Formula, Symmetry, System, Theory, Remark, Result
CaAl2Si2-type BaCd2As2, -, "(10-11) face, film 6.9 angstroms in thickness", r²SCAN, -, electron affinity χ 3.50 eV
TiSiC2, "P3m1, no. 156", -, HSE, -, calculated largest spacing between adjacent energy levels near the Fermi level 1.696 eV; calculated highest occupied to lowest unoccupied eigenvalue gap 1.696 eV
epsilon-Ti2N, -, "(100) face, film 19.8 angstroms in thickness", r²SCAN, -, surface energy per unit area 3.04 J/m²
yttrium indium nitride (YIn3N4), "Pmmm, no. 47", "point defect Pb_In (site 1 of 2), Pb doping level: 16.7%", GGA-PBEsol, "doubtful: the average over energy may be far from the value at the Fermi level itself, and can even change the other way", electronic density of states near the Fermi level (within about 0.4 eV) 0.175 states/eV per atom
chalcopyrite AgAlSe2, -, "point defect Se_i (q = 0), 32-atom supercell, referenced to the pure elements", GGA-PBE, -, formation enthalpy 1.65 eV
alpha-Cr, -, -, GGA-PBE, doubtful, electronic density of states near the Fermi level (within about 0.2 eV) 0.701 states/eV per atom; average electron speed at the Fermi level 5.223 10⁵ m/s
ordered AlTe0.5Se0.5, "R3m, no. 160", "2D sheet, 1 monolayer", r2SCAN+D3(BJ), -, calculated Eg (direct) 2.509 eV
Zr2CO, "P4/mmm, no. 123", -, GGA-PBEsol, -, V/N 12.2 Å^3/atom